## Nb₃Na₄SbO₁₂ (No. 161)
r²SCAN results
total magnetic moment per atom: 0.00 μB/atom

## TlSc(SO4)2 (P-3m1)
HSE06 results
computed lowest direct bandgap: 6.20 eV